Computed values

According to rev-vdW-DF2, the Co(PF3)4 adsorbate on the Co/Si-terminated CoSi(100) facet (remark: some starts fell apart, so it may be short-lived) has a minimum bond length from adsorbed-species fluorine to surface cobalt of 2.19 Å, a longest Co–P bond in the adsorbed species of 2.06 Å and a longest F–P bond in the adsorbed species of 1.66 Å.
At the rev-vdW-DF2 level, F adatom on clean Co(0001) (coverage 1.19 per nm²) shows a min. d(F–Co), adsorbate F to surface Co of 2.06 Å.